First-principles data

We ran r2SCAN+rVV10 on MgCd3Cl8 [R-3m] and found that its formation energy per atom is -1.62 eV/atom. We ran r2SCAN meta-GGA on orthorhombic CeRu₂C₂ [Fddd] and found that its magnetic moment per atom is 0.00 μB/atom. We ran r2SCAN meta-GGA on B-Ta₂O₅ and found that its bulk modulus B_0 is 139 GPa. We ran r2SCAN meta-GGA on orthorhombic La₂CuGaSi [Cmcm] and found that its volumetric mass density is 6.11 g cm⁻³, its E_coh is 4.51 eV/atom and its N(E_F) is 0.539 per eV per atom. When tetragonal CaSiN₂ [I4̄2d] is calculated with r2SCAN meta-GGA, the volumetric mass density is 3.33 g cm⁻³, the energy above the convex hull of competing phases is -50 meV per atom and the E_coh is 5.51 eV/atom. We ran r2SCAN+rVV10 on cubic BaP [Fm3̄m] and found that its formation energy per atom is -0.80 eV/atom. When alpha-AlAsO₄ is calculated with GW (G₀W₀@r2SCAN), the calculated band gap is 8.00 eV. We ran r2SCAN+rVV10 on Ga2SnO4Cl2 [C2/m] and found that its volumetric mass density is 4.24 g cm⁻³, its energy above the convex hull of competing phases is 50 meV per atom and its E_coh is 4.42 eV/atom. We ran VASP (RPBE) on Cu₃Pt/Re(0001) (ε = −0.2%, T = 190 °C) and found that its minimum energy change for swapping with a second-layer atom is 0.80 eV, its M–CO stretching frequency of atop CO is 466 cm-1 and its C–O stretching wavenumber of CO adsorbed at a top site is 2050 cm-1. We ran r2SCAN meta-GGA on tetragonal CsNdHf₂O₆ [P4/mmm] and found that its cell volume per atom is 17.9 Å³/atom. We ran BEEF-vdW on hexagonal YNiIn [P6̄2m] and found that its cell volume per atom is 20.7 Å³/atom. When Hg5In5As6Se4 [P-4m2] is calculated with DFT (PBE), the cell volume per atom is 30.1 Å³/atom. We ran HSE06 hybrid DFT on orthorhombic BaMg₂Sb₂ [Pnma] and found that its calculated smallest direct gap is 1.28 eV. We ran r2SCAN meta-GGA on tetragonal Hf₂MnInPb₂ [P4/mmm] and found that its formation energy per atom is 0.03 eV/atom. When Ti2CBr2 [R-3m] is calculated with r2SCAN+rVV10, the cell volume per atom is 17.2 Å³/atom. We ran r2SCAN+rVV10 on tetragonal VO(PO₄) [P4/n] and found that its volumetric mass density is 3.51 g cm⁻³, its energy above the convex hull of competing phases is -82 meV per atom and its E_coh is 5.72 eV/atom.